DFT results

Calculations on an O atom (bonded to 3 In and 1 Zn; 2.62 Å from the defect) at an O vacancy holding two H (charge +2; as one H on metal and a hydroxyl; the missing O was bonded to 4 In; nearest metals In at 2.1 Å, In at 2.3 Å, In at 2.3 Å, In at 2.6 Å and Ga at 3.5 Å) in amorphous In-Ga-Zn oxide (In:Ga:Zn = 3:1:2) with DFT-r2SCAN (remark: not checked against measurements; a learned potential made the glass; without the cell's charged background, about 0.2 eV higher per unit of positive charge; with the core hole its sign may differ) yield an initial-state oxygen 1s core-electron binding energy minus its mean value in the film without defects of 0.25 eV and an initial-state contribution to the O 1s binding energy shift, referenced to the same atom with no defect present of 0.50 eV.
With DFT-r2SCAN, we obtain for an O atom (bonded to 2 In and 1 Ga; to 2 In and 2 Ga without the defect; 3.92 Å from the defect) at interstitial H (charge -1; as a hydroxyl; nearest metals Ga at 2.4 Å, Ga at 2.5 Å, In at 2.6 Å, Ga at 2.7 Å and In at 2.9 Å) in amorphous In-Ga-Zn oxide (In:Ga:Zn = 2:3:1) (remark: not checked against measurements; a learned potential made the glass; it may ionize in a larger cell; metals trap two of the electrons, and in HSE06 such forms are almost never as stable as charge +1; without the cell's charged background, about 0.2 eV higher per unit of positive charge; with the core hole its sign may differ) an initial-state oxygen 1s core-electron binding energy minus its mean value in the film without defects of 0.03 eV and an initial-state contribution to the O 1s binding energy shift, referenced to the same atom with no defect present of -0.21 eV.
With DFT-r2SCAN, we obtain for an O atom (bonded to 2 In and 2 Zn; 2.91 Å from the defect) at an O vacancy holding one H (charge +1; as H on metal; the missing O was bonded to 3 In and 1 Zn; nearest metals Zn at 1.8 Å, In at 2.2 Å, In at 2.3 Å, In at 2.8 Å and In at 2.9 Å) in non-crystalline In-Zn oxide of metal composition In:Zn = 1:1 (remark: not checked against measurements; a learned potential made the glass; without the cell's charged background, about 0.2 eV higher per unit of positive charge; with the core hole its sign may differ) an initial-state oxygen 1s core-electron binding energy minus its mean value in the film without defects of 0.16 eV and an initial-state contribution to the O 1s binding energy shift, referenced to the same atom with no defect present of 0.08 eV.
Calculations on an O atom (bonded to 1 In, 1 Ga and 1 Zn; to 1 In, 1 Ga and 2 Zn without the defect; 3.71 Å from the defect) at an O vacancy (charge 0; the missing O was bonded to 1 In, 1 Ga and 2 Zn; nearest metals Zn at 1.6 Å, Zn at 1.6 Å, In at 2.0 Å, Ga at 2.3 Å and Zn at 3.3 Å) in amorphous oxide with a metal composition of In:Ga:Zn = 2:1:3 with DFT-r2SCAN (remark: not checked against measurements; a learned potential made the glass; with the core hole its sign may differ) yield an initial-state oxygen 1s core-electron binding energy minus its mean value in the film without defects of -0.48 eV and an initial-state contribution to the O 1s binding energy shift, referenced to the same atom with no defect present of -0.29 eV.